## Ru (P63/mmc), pair of substitutional manganese (replacing ruthenium) and interstitial nitrogen atoms, 96-site supercell
RPBE on rescaled r2SCAN geometries results
remark: not checked against measurements; the functionals find different magnetic states
binding energy (of the most stable configuration found, positive if they attract): 0.522 eV

## Cu (Fm-3m), Zr_Cu–F_Cu defect pair, 108-site supercell, 4.24 Å apart, on lattice sites 3.57 Å apart, sharing no host neighbours
RPBE on rescaled r2SCAN geometries results
remark: the same calculation in r2SCAN missed its lab check on indium's pairs in Cu and Ag; the interaction reaches far, so further shells and periodic images may matter
binding energy (positive if they attract): -0.080 eV

## NiSi (Pnma), As-N pair (As on Si's site and N off-centre on a vacant Ni site), MnP type structure, 96-site supercell, 2.82 Å apart, on lattice sites 2.36 Å apart, sharing no host neighbours, N beside 3 Si and 1 Ni
RPBE on rescaled r2SCAN geometries results
remark: not checked against measurements; may include binding to the vacancy beside N; the interaction reaches far, so further shells and periodic images may matter
binding energy (positive if they attract): 0.180 eV